Calculated properties

## Ru1 V7 (I4/mmm, #139), -1.5% uniaxial deformation along [001]
SOGGA11 results
volume: 13.9 Å³/atom